First-principles data

Crystal	System	Method	Remark	Binding energy offset of the zirconium 3d5/2 photoemission peak from the substrate's own peak [eV]	Relaxation contribution to the Zr 3d5/2 chemical shift with respect to the substrate peak [eV]
bare monoclinic ZrO2(-111)	surface Zr atom (bonded to 6 O and H, and to C of the adsorbate; 1.5 Å below the adsorbate-free surface's top heavy atom) beside intact adsorbed Zr(NEtMe)4, coverage 0.75 per nm²	r²SCAN ΔSCF on r²SCAN+rVV10 geometries	its lab check passed, but had no case like this; less sure, as electrons probably drifted into a level that the hole pulls down; less sure for a transition metal in a compound	-0.09	-0.05